DFT results

monoclinic HfO<sub>2</sub> (No. 14), La<sub>Hf</sub>, charge +2, spin 3/2, about C1 symmetry, nucleus: Hf with 7 O at 2.00 to 2.31 Å, 6.61 Å from the atom with the most spin by PBEsol on HSE06 geometries (remark: a lower, rearranged state exists; the isotropic part lacks core polarization) → isotropic ¹⁷⁷Hf hyperfine coupling a -5.22 MHz, axial ¹⁷⁷Hf hyperfine coupling b (A∥ = a + 2b) 0.46 MHz